Computed values

| Compound | Symmetry | Theory | Heat of formation [eV atom⁻¹] |
|---|---|---|---|
| Mo5Si2 | Pm | DFT-r2SCAN | -0.31 |
| Cu2ZnAs2 | Cmcm, #63 | r²SCAN+rVV10 | 0.06 |
| Li2MnAlH6 | Fm-3m, #225 | DFT-r2SCAN | -0.09 |
| Cs8In6Si7O26 | Cm, #8 | r²SCANh | -2.36 |